DFT results

| crystal | case | method | remark | equilibrium defect charge at EF − EV = 0, referenced to the 4H-SiC valence band [e] | stable defect charge in the n-type limit (EF = E_CBM) of 4H-SiC [e] |
|---|---|---|---|---|---|
| near-interface C dangling bond (three C–Si back bonds) in Al₂O₃/4H-SiC(0001) after F addition | 1.0 Å inside 4H-SiC from interface 2, Al₂O₃/4H-SiC on the (0001̄) C face | r2SCAN meta-GGA | one site in one model; shallow levels aren't counted; a lower structure may be missing; the passivant doesn't stay bonded at the defect; the defect moves or rebonds away from this site | 0.00 | -2 |
| C vacancy near the interface of SiO2 on 4H-SiC(11-20) | 4-fold Si-coordinated site in 4H-SiC, 3.8 Å away from interface 2 | TASK | one site in one model; shallow levels aren't counted; includes a wider rearrangement of the stack; the carrier is trapped on other atoms nearby | 2 | -2 |